Simulation summary

AM05 gives cubic ZnTe (remark: doubtful: it includes the strain energy of another functional's geometry) an energy relative to the wurtzite structure of -5.78 meV/atom. revPBE gives 3C-SiC in F-43m (remark: doubtful: it includes the strain energy of another functional's geometry) an energy relative to the wurtzite structure of -2.41 meV/atom. PBEsol predicts that zinc blende CdTe in F-43m, no. 216 has an energy relative to the wurtzite structure of -4.01 meV/atom. r2SCAN predicts that CdSe in P6$_{3}$/mmc, no. 194 (remark: doubtful: it includes the strain energy of another functional's geometry) has an energy relative to the wurtzite structure of 139.9 meV/atom. PBEsol predicts that ZnO in F-43m, no. 216 has an energy relative to the wurtzite structure of 6.82 meV/atom.